Simulation summary

1. SiO₂/4H-SiC stack with (0001) and (000-1) interfaces, added Sb atom (bonded to 3 O at 1.94 to 2.01 Å; 4.8 Å into the amorphous SiO2 from the interface at the Si face (0001) of 4H-SiC) at a Si dangling bond (backed by three O) with Sb in place of the Si (charge 0; 4.8 Å into the amorphous SiO2 from the interface at the Si face (0001) of 4H-SiC) in a stack: HSE (remark: one small model of the interface) ground-state IAO charge of Sb 1.55 e